Simulation summary

scalar-relativistic r2SCAN gives a neutral Lu atom interacting with a neutral Pb atom in vacuum (state: lowest found, energy reference: free atoms) (remark: not checked against measurements) a two-body interaction energy at 1 Å separation of 329.4 eV and a two-body interaction energy at 1.1 Å separation of 211.3 eV.